PET-OMAD-S (machine-learned potential) gives LaYRu6B4 (No. 191) a V/N of 13.1 A^3/atom.